{"formula": "Σ5 (430)/(100)[001] asymmetric tilt grain boundary in fluorite CoSi2", "xc": "r2SCAN meta-GGA", "shortest Co–Co interatomic distance [Å]": 2.60, "min. Co-Si interatomic distance, d_min [Å]": 2.18, "shortest Si–Si interatomic distance [Å]": 2.36}